First-principles data

crystal; case; functional; Bader partial charge on the reacting Ru atom in the transition-state structure [e]; Bader partial charge on the reacting C atom in the transition-state structure [e]; Bader partial charge on the reacting H atom in the transition-state structure [e]
clean Ru(0001); "reaction HfCp(NMe2)3 → C11H22HfN3* + H* (by C-H scission; HfCp(NMe2)3 = (cyclopentadienyl)tris(dimethylamido)hafnium) at a full inhibitor layer of pivalic acid (bound by tBuCOOH → C5H9O2* + ½ H2; 3.8 per nm²), 1.57 nm² cell"; r²SCAN+rVV10; 0.02; 0.62; -0.19